crystal, case, functional, remark, result
gas-phase reaction ZnCl(OtBu) → ZnCl(OH) + Me2C=CH2, -, r²SCAN-D4//PBE0-D3(BJ), not checked against measurements, "heat of reaction at 298 K (ΔH, negative if exothermic) 63.6 kJ mol⁻¹"
gas-phase reaction Ir(CH2CHCHCH2)Cp → IrCp + CH2CHCHCH2, -, ωB97M(2)//PBE0-D3(BJ), not checked against measurements, ΔH_rxn at 298 K 492.3 kJ mol⁻¹
homogeneous gas-phase silylation step Al(CH3)2Cl + SiH4 → Al(SiH3)(CH3)2 + HCl, -, PBE0-D3(BJ)//ωB97X-D3(BJ), not checked against measurements, heat of reaction ΔH at 298 K 160.3 kJ mol⁻¹
gas-phase ligand-exchange reaction AlF3 + BCl3 → AlClF2 + BCl2F, -, ωB97M-V//ωB97X-D3(BJ), not checked against measurements, heat of reaction ΔH at 298 K -39.2 kJ mol⁻¹; reaction Gibbs energy ΔrG at 100 °C and 1 bar -46.3 kJ mol⁻¹; reaction Gibbs energy ΔrG at 200 °C and 1 bar -48.1 kJ mol⁻¹; reaction Gibbs energy ΔrG at 300 °C and 1 bar -50.0 kJ mol⁻¹; reaction Gibbs energy ΔrG at 400 °C and 1 bar -51.8 kJ mol⁻¹
gas-phase reaction Sc(acac)3 → Sc(CH3C(O)CHC(CH2)O)(acac) + Hacac, "Hacac: acetylacetone (enol), acac: acetylacetonate", rev-vdW-DF2//PBE0-D3(BJ), not checked against measurements, ΔH_rxn at 298 K 255.7 kJ mol⁻¹
gas-phase reaction Al(C2H5)2(MeCp) → Al(MeCp) + CH3CH2CH2CH3, -, PBE0-D3(BJ), not checked against measurements, "ΔH_rxn at 298 K 20.5 kJ mol⁻¹; reaction entropy change, ΔSr, at 298 K and 1 bar 147 J/(mol K)"
gas-phase reaction TeHCl → Te + HCl, -, PBE0-D3(BJ), not checked against measurements; spin-orbit coupling is treated only roughly, "heat of reaction at 298 K (ΔH, negative if exothermic) 97.6 kJ mol⁻¹; ΔS(298 K, 1 bar) for the reaction 97 J/(mol K)"
gas-phase reaction BEt3 → BHEt2 + C2H4, -, PBE0-D3(BJ), not checked against measurements, "heat of reaction at 298 K (ΔH, negative if exothermic) 152.4 kJ mol⁻¹; ΔS(298 K, 1 bar) for the reaction 170 J/(mol K)"